DFT results

At the PBEsol + Boltzmann transport with a constant mean free path level, BaIr2B2 (#139) (cell and coordinates from the r²SCAN meta-GGA) (remark: not checked against measurements) shows a transverse orbital magnetoresistance Δρ/ρ at Bλ = 100 T nm (averaged over three axes) of 1.4 %, a transverse orbital magnetoresistance Δρ/ρ at Bλ = 1000 T nm (averaged over three axes) of 50 %, an orbital LMR at B × MFP = 100 T nm (mean of three axes) of 0.41 % and an orbital LMR at B × MFP = 1000 T nm (mean of three axes) of 10 %.

According to r²SCAN, an O atom (bonded to 3 Ga; 2.69 Å from the defect) at an O vacancy holding one H (charge -1; as H on metal; the missing O was bonded to 3 Ga; nearest metals Ga at 1.3 Å, Ga at 1.8 Å, Ga at 2.5 Å, Ga at 3.0 Å and Ga at 3.1 Å) in amorphous Ga2O3 (remark: such values missed their lab check; a learned potential made the glass; metals trap two of the electrons, and in HSE06 such forms are almost never as stable as charge +1) has a nuclear quadrupole coupling constant C_Q of ¹⁷O of 5.95 MHz and a quadrupolar asymmetry parameter ηQ of 0.45.

At the r2SCAN+rVV10 level, polar orthorhombic (Pca21) ZrO2 with La on 6.25% of the cation sites and W on 3.12% of the cation sites (zero stress, one Zr29La2WO64 special quasirandom structure (SQS)) shows a Born effective charge Z* of La (average) of 4.36 e, a Born effective charge Z* of Zr (average) of 5.39 e, a Born effective charge Z* of W (average) of 6.71 e and a Born effective charge Z* of O (average) of -2.68 e.

According to transition-state theory on ωB97M-V//r2SCAN+rVV10, Mo(CO)6 adsorbed on a full inhibitor layer of hexafluoroacetylacetone (enol) (bound by Hhfac + NH2* → C5HO2F6* + NH3; 1.7 per nm²) on amorphous Si3N4, surface groups: 4.3 NH2/nm² + 4.3 NH/nm² (1.16 nm² supercell, gas pressure 10 Pa) (remark: not checked against measurements; one patch of a glass that a learned potential made; the slab has a lower form; with estimated vibrations) has a log10 of the equilibrium fractional coverage by the intact molecule at 250 °C, ignoring reactions of -8.6.

At the ωB97M-V/SMD//B3LYP-D4 with no outer waters level, aqueous-phase [Fe(C5H7O2)(H2O)4]2+ (octahedral, sextet, ligand bound by 2 carbonyl O; ligand, in any protonation state: acetylacetonate) shows a lowest Wiberg bond order from Fe to the ligand's carbonyl O of 0.39, a highest Wiberg bond order from Fe to the ligand's carbonyl O of 0.42, a WBI_min(Fe–OH2) of 0.20 and a maximum iron–water bond order (Wiberg) of 0.23.

According to HSE06, substitutional Cr on the N site (Cr_N) in freestanding monolayer h-BN (remark: such values missed their lab check) has a transition level ε(+2/+1) measured from the VBM of -0.73 eV, a (+2/+1) transition level referenced to vacuum of -7.29 eV, a transition level ε(+1/0) measured from the VBM of 1.71 eV, a (+1/0) transition level referenced to vacuum of -4.85 eV, a transition level ε(0/-1) measured from the VBM of 4.72 eV and a (0/-1) transition level referenced to vacuum of -1.85 eV.

At the DD-PBE0 level, a substitutional nitrogen impurity (N_O) in amorphous In-Ga-Zn-O of composition In:Ga:Zn = 3:2:1 (Fermi energy set to the CBM, with respect to ½N2 and ½O2) (remark: a learned potential made the glass; not checked against measurements, and a related check on crystals missed) shows a root-mean-square deviation of the formation energy from its site average, charge +1 of 0.47 eV and a root-mean-square deviation of the formation energy from its site average, charge -1 of 0.33 eV.

At the optB88-vdW//rev-vdW-DF2 level, Si(CH3)2* dissociation into SiCH3* and CH3* on Ir(111) (remark: not checked against measurements) shows a ΔEr (each adsorbed species calculated separately) of -0.36 eV.

According to PBE0-D3(BJ)//ωB97X-D3(BJ), gaseous Ir(OH)⁻ (quartet, anion of: hydroxoiridium) (remark: a ground state's spin is unsure) has a relative electronic energy of the doublet state (quartet = 0) of 0.07 eV.

According to harmonic transition-state theory on r2SCAN+rVV10//rev-vdW-DF2, the reaction Sc(Me-amd)(Cp)* → Sc(Me-amd)* + (Cp)* on Al/Sc-terminated Al3Sc(111) (Me-amd: N,N'-dimethylacetamidinate) (remark: the same calculation in rev-vdW-DF2 missed its lab check on barriers; DFT didn't follow the whole path) has a base-10 logarithm of the forward reaction rate constant in s⁻¹ at 200 °C of -3.2, a base-10 logarithm of the forward reaction rate constant in s⁻¹ at 300 °C of -0.3, a base-10 logarithm of the forward reaction rate constant in s⁻¹ at 400 °C of 1.7 and a base-10 logarithm of the per-site reverse rate constant in s⁻¹ at 300 °C and unit coverages of 6.1.

At the r²SCAN level, Cu on Ni's site in NiSi2 (Fm-3m) (remark: not checked against measurements) shows an isotropic elastic dipole (positive for lattice expansion) of 5.3 eV.

According to rev-vdW-DF2//r2SCAN+rVV10, a rearranged form of fluorinated rutile TiO2(110), with terminal F and bridging F, after adsorbing 7.0 HF per nm² (1.15 nm² cell) (remark: a rebuilt layer, which a real surface needn't reach; sensitive to the slab's thickness) has a modification-induced vacuum level shift, measured against the potential deep inside the slab of -0.37 eV.

At the rev-vdW-DF2 level, surface-bound CH3N(CH2)CH3 on aluminum-terminated Al3Ti(110) shows a q_Bader(ads) of -0.82 e, a work function change upon adsorption at one adsorbate per 1.4 nm² of -0.55 eV and a largest harmonic frequency of the adsorbed species of 3019 cm^-1.

According to r2SCAN+rVV10, one N2 molecule in Si4O5N2 glass (remark: not checked against measurements; a learned potential made the glass) has an overall permeation barrier along the optimal minimum-energy path (MEP) through the glass, referenced to the isolated gas species (5-cell median) of 1.71 eV, a permeation barrier height ΔE‡ + ΔZPE (highest point of the easiest path through the glass minus the free gas, median of 5 cells) of 1.78 eV, a diffusion energy barrier ΔE_diff (top of the easiest pathway through the glass, with the lowest-energy site as zero), median value for 5 cells of 1.99 eV and a diffusion activation barrier ED with zero-point vibrational energy (deepest well to the highest point on the easiest path through the amorphous matrix, median for 5 cells) of 2.03 eV.

According to r2SCAN+rVV10, polar orthorhombic (Pca21) HfO2 with Ca on 9.38% of the cation sites and compensating vacancies on 4.69% of the O sites (stress-free, one quasi-random Hf29Ca3O61 cell, single domain, axis 1 the long one and 3 along the polarization as counted from fluorite) (remark: not checked against measurements; the polar phase is strongly distorted; a more distorted form of the stress-free polar phase is lower) has a piezoelectric stress coefficient e33 of -0.15 C/m2, a piezoelectric stress coefficient e31 of 0.85 C/m2, a piezoelectric stress coefficient e32 of -1.06 C/m2, a piezoelectric stress coefficient e15 of 0.43 C/m2 and a piezoelectric stress coefficient e24 of 0.60 C/m2.

At the HSE06 level, polar orthorhombic (Pca21) HfO2 with Si on 3.12% of the cation sites and uncompensated vacancies on 1.56% of the O sites (stress-free, one quasi-random Hf31SiO63 cell, single domain, axis 1 the long one and 3 along the polarization as counted from fluorite) (remark: not checked against measurements) shows an elastic stiffness C11 of 349 GPa, an elastic stiffness C22 of 397 GPa, an elastic stiffness C33 of 396 GPa, an elastic stiffness C23 of 129 GPa, an elastic stiffness C13 of 96 GPa and an elastic stiffness C12 of 131 GPa.